Computed values

When the reaction AlMe2(OiPr) → AlC4H10O* + CH3* (AlMe2(OiPr) = isopropoxodimethylaluminium) on amorphous SiO2 with 4.1 OH/nm² (supercell area of 1.45 nm²) is calculated with r2SCAN+rVV10 (remark: one patch of a glass that a learned potential made; the slab has a lower form), the dTS(C–Si) of the bond formed in the reaction is 2.14 Å, the Si–O separation at the saddle point for the bond that breaks is 1.87 Å and the lower bound on ν_imag of the transition state is 137 cm⁻¹.
We ran r2SCAN+rVV10 on the reaction C2H4(g) → C2H4* (addition to dangling bonds; one C atom bonds to each site) at the two atoms of one dimer (bare Si and bare Si) on otherwise H-passivated Si(001)-2×1 surface (surface supercell of 2.36 nm²) and found that its TS bond distance C-Si, shorter of the two bonds formed in the reaction is 2.09 Å, its TS bond distance C-Si, longer of the two bonds formed in the reaction is 2.90 Å and its lower bound on ν_imag at the transition state is 149 cm⁻¹.